{"compound": "Ba2O8IBr3", "space_group": "C2", "method": "HSE06", "remark": "doubtful: it includes the strain energy of another functional's geometry", "E_mix (ref. BaO4Br2 and BaO4I2, both Ccce) [meV/atom]": 0.161}